initially bare Pd(111), after adsorbing 1.3 H per nm², 0.79 nm² cell by r2SCAN+rVV10 (remark: from a provisional projection; its electronic state is in doubt; r2SCAN+rVV10's magnetism here may be an artefact) → avg. H-Pd ICOHP (fcc hollow, added H bonded to 3 Pd) -1.70 eV, bond order (ICOBI) averaged over the bonds from added H in a face-centred cubic (fcc) hollow to its 3 Pd neighbours 0.25